Calculations on gallium on the zinc site (Ga_Zn) in Mg2CdZnO4 (space group P4mm) (1 in 4) with PBE+D3(BJ) yield a computed HOMO-LUMO energy gap ΔE_HL of 0.000 eV.